formula  symmetry  case  theory  remark  result
HgMoRb2F6  Fm-3m  -  PBEsol  -  average DOS within approximately ±0.2 eV of the Fermi level 0.763 states/eV per atom; spin polarisation in the vicinity of the Fermi level 100 %; maximum site-projected spin moment 1.666 μ_B
AuLi3  Fm-3m  -  PBEsol  -  average DOS within approximately ±0.2 eV of the Fermi level 0.332 states/eV per atom; average vF 7.100 10⁵ m/s; G_VRH 10.75 GPa; Young's modulus (Voigt–Reuss–Hill average) 29.45 GPa; elastic tensor component C11 39.78 GPa; elastic tensor component C12 36.40 GPa
La2Ag4PbGa  R-3m  -  PBE  -  average DOS within approximately ±0.2 eV of the Fermi level 0.291 states/eV per atom
ZrTi2HfN4  P3m1  external pressure of 4.5 GPa  PBE  -  average DOS within approximately ±0.2 eV of the Fermi level 0.336 states/eV per atom
RuSrN2  P4/nmm  cell parameters taken from SrSnN2  r²SCAN  -  average DOS within approximately ±0.2 eV of the Fermi level 0.596 states/eV per atom
Ni3Sb  Pm-3m  -  LDA  -  average DOS within approximately ±0.2 eV of the Fermi level 0.918 states/eV per atom; average vF 2.584 10⁵ m/s
RuZrSr2O6  I4/m  external pressure of 3 GPa  r²SCAN  -  average DOS within approximately ±0.2 eV of the Fermi level 0.260 states/eV per atom; spin polarisation in the vicinity of the Fermi level -100 %; maximum site-projected spin moment 1.488 μ_B
zinc-blende SnGe  -  -  PBE+SOC  doubtful  average DOS within approximately ±0.2 eV of the Fermi level 0.044 states/eV per atom